{"formula": "NaBrF", "sg": "I4/mmm", "xc": "GW (G0W0 from PBE)", "theoretical minimum direct energy gap [eV]": 3.780}
{"formula": "YSc₃Al₂N₆", "sg": "Cm", "case": "-0.5% [001] uniaxial strain", "xc": "PBE", "theoretical minimum direct energy gap [eV]": 0.716}
{"formula": "PbTe", "sg": "Fm-3m", "case": "on the lattice of SnTe", "xc": "r2SCAN", "theoretical minimum direct energy gap [eV]": 0.917, "experiment": "unstrained PbTe (rocksalt, Fm-3m): smallest direct gap = 0.32 eV (300 K, direct)"}
{"formula": "Y₂Al₅BN₈", "sg": "P3m1", "case": "at 3 gigapascals", "xc": "PBEsol", "theoretical minimum direct energy gap [eV]": 2.333}